methyl-terminated amorphous SiO₂ with residual OH (2.8 Si-CH₃ and 1.4 OH per nm²), a model of SiOCH, reaction Ru(tmm)(CO)3 → Ru(tmm)(CO)2* + CO (Ru(tmm)(CO)3 = tricarbonyl(trimethylenemethane)ruthenium) at a full inhibitor layer of butanoic acid (bound by nPrCOOH + OH* → C4H7O2* + H2O; 0.7 per nm²), lateral cell area 1.45 nm², under 10 Pa of gas
functional: transition-state theory on rev-vdW-DF2//r2SCAN+rVV10
remark: not checked against measurements; one patch of a glass that a learned potential made; the slab may have a lower form; with estimated vibrations
Arrhenius activation energy for product desorption into the gas phase at 250 °C: 0.14 eV
log10 of the desorption rate constant of the gaseous product in s⁻¹ at 250 °C: 12.7